{"formula": "diamond-cubic Ge", "sg": "Fd-3m", "case": "Pt on Ge's site, at the measured lattice, charge +1, spin 1/2, about C3v symmetry, nucleus: Ge with 1 Pt at 2.41 Å and 3 Ge at 2.44 to 2.48 Å, 2.41 Å from the atom with the most spin, mean of 3 alike", "xc": "HSE06", "remark": "sensitive to the k-mesh; rough, as it's sensitive to the k-mesh; the isotropic part lacks core polarization", "isotropic hyperfine coupling A_iso of the ⁷³Ge nucleus [MHz]": -4.64, "anisotropic ⁷³Ge hyperfine coupling constant b (A∥ = a + 2b) [MHz]": -1.48}
{"formula": "α-quartz GeO2", "sg": "P3121", "case": "Mg on Ge's site, charge +2, spin 2, about C1 symmetry, nucleus: Ge with 4 O at 1.72 to 1.82 Å, 3.42 Å from the atom with the most spin", "xc": "PBEsol on HSE06 geometries", "remark": "a lower, rearranged state exists; the ground state is unsure; another electronic state than HSE06's; the isotropic part lacks core polarization", "isotropic hyperfine coupling A_iso of the ⁷³Ge nucleus [MHz]": 4.46, "anisotropic ⁷³Ge hyperfine coupling constant b (A∥ = a + 2b) [MHz]": 0.06}
{"formula": "zinc-blende Si0.5Ge0.5", "case": "Ir_Si center, an ordered alloy, charge 0, spin 1/2, about C3v symmetry, nucleus: Ge with 1 Ir at 2.39 Å and 3 Si at 2.39 Å, 2.39 Å from the atom with the most spin", "xc": "HSE06", "remark": "rough, as it's sensitive to the k-mesh; the isotropic part lacks core polarization", "isotropic hyperfine coupling A_iso of the ⁷³Ge nucleus [MHz]": -33.3, "anisotropic ⁷³Ge hyperfine coupling constant b (A∥ = a + 2b) [MHz]": -8.12}